Computed values

Pt7Pd3 [C2/m]; DFT-r2SCAN; formation energy -0.03 eV/atom
Rb4GeSiO6 [Cm]; DFT-r2SCAN; electron effective mass along a direction 2° from [100] 0.44 mₑ; electron effective mass at 2° from the normal to the ab plane 0.46 mₑ; b-axis electron effective mass 0.47 mₑ